{"formula": "SnOS", "sg": "P4/nmm", "xc": "LDA (VWN)", "calculated energy gap [eV]": 0.00}
{"formula": "Bi2Te3", "case": "2D sheet", "xc": "DFT-HSE06", "calculated energy gap [eV]": 1.49}
{"formula": "C15 CaAl2", "sg": "Fd-3m", "case": "at 2 GPa", "xc": "vdW-DF-cx", "calculated energy gap [eV]": 0.00}
{"formula": "ordered AlTa0.5Nb0.5O4", "sg": "Cm", "xc": "DFT-r2SCAN", "calculated energy gap [eV]": 3.49}
{"formula": "ordered HfS0.5Se0.5Te", "sg": "C2/m", "xc": "DFT-PBEsol", "calculated energy gap [eV]": 0.00}
{"formula": "Sb6SeTe8", "sg": "Cm", "case": "shear strain of +1.2% between the [010] and [001] directions", "xc": "vdW-DF-C09", "remark": "doubtful: the gap is so narrow that the bands may be crossed or inverted", "calculated energy gap [eV]": 0.09}
{"formula": "AuCu3In4", "sg": "P3m1", "xc": "vdW-DF-C09", "calculated energy gap [eV]": 0.00}
{"formula": "Nb2CuAl", "sg": "Pmmm", "xc": "WC", "calculated energy gap [eV]": 0.00}